{"compound": "Sr3AlP3", "space_group": "Cmce", "system": "P on Al's site", "method": "r2SCAN+rVV10 with HSE06 band edges", "remark": "further charges may be stable", "unpaired electrons (charge +2)": 0.00, "unpaired electrons (charge 0)": 0.00, "unpaired electrons (charge -1)": 1}
{"compound": "GaAlO3", "space_group": "R32", "system": "F on O's site, site 9d at 0.32 0 0", "method": "r2SCAN with HSE06 band edges", "remark": "further charges may be stable", "unpaired electrons (charge +1)": 0.00, "unpaired electrons (charge 0)": 1}
{"compound": "sulvanite VCu3S4", "system": "copper monovacancy (v(Cu))", "method": "r2SCAN with HSE06 band edges", "unpaired electrons (charge 0)": 1, "unpaired electrons (charge -1)": 0.00}
{"compound": "FeSi2", "space_group": "Cmce", "system": "In on Si's site, site 16g at 0.13 0.23 0.45", "method": "r2SCAN with HSE06 band edges", "unpaired electrons (charge 0)": 1, "unpaired electrons (charge -1)": 0.00}
{"compound": "witherite (BaCO3)", "space_group": "Pnma", "system": "nitrogen-on-oxygen substitution (N(O)), site 4c at 0.09 0.25 0.6", "method": "r2SCAN with HSE06 band edges", "remark": "further charges may be stable", "unpaired electrons (charge 0)": 1, "unpaired electrons (charge -1)": 0.00}
{"compound": "bixbyite In2O3", "space_group": "Ia-3", "system": "N on O's site", "method": "r2SCAN with HSE06 band edges", "unpaired electrons (charge +3)": 2, "unpaired electrons (charge +2)": 1, "unpaired electrons (charge +1)": 0.00, "unpaired electrons (charge 0)": 1, "unpaired electrons (charge -1)": 0.00}
{"compound": "Ba3P6O6N8", "space_group": "P-3", "system": "barium monovacancy (V(Ba)), site 1a at 0 0 0", "method": "r2SCAN with HSE06 band edges", "remark": "further charges may be stable", "unpaired electrons (charge -1)": 1, "unpaired electrons (charge -2)": 0.00}
{"compound": "PtZnF6", "space_group": "R-3", "system": "fluorine monovacancy (V(F))", "method": "r2SCAN with HSE06 band edges", "unpaired electrons (charge +1)": 0.00, "unpaired electrons (charge 0)": 1, "unpaired electrons (charge -1)": 0.00}
{"compound": "double perovskite TaScBa2O6", "space_group": "Fm-3m", "system": "lanthanum-on-barium substitution (La(Ba))", "method": "r2SCAN with HSE06 band edges", "remark": "further charges may be stable", "unpaired electrons (charge +1)": 0.00, "unpaired electrons (charge 0)": 1}
{"compound": "BaSi4O9", "space_group": "P321", "system": "carbon-on-oxygen substitution (C(O)), site 6g at 0.26 0.74 0.68", "method": "r2SCAN with HSE06 band edges", "unpaired electrons (charge +2)": 0.00, "unpaired electrons (charge +1)": 1, "unpaired electrons (charge 0)": 0.00, "unpaired electrons (charge -1)": 1, "unpaired electrons (charge -2)": 0.00}
{"compound": "BPS4", "space_group": "I222", "system": "S vacancy", "method": "r2SCAN+rVV10 with HSE06 band edges", "remark": "further charges may be stable", "unpaired electrons (charge +1)": 1, "unpaired electrons (charge 0)": 0.00}
{"compound": "wollastonite (CaSiO3)", "space_group": "P-1", "system": "calcium monovacancy (V(Ca)), site 2i at 0.03 0.25 0.01", "method": "r2SCAN with HSE06 band edges", "unpaired electrons (charge -1)": 1, "unpaired electrons (charge -2)": 0.00}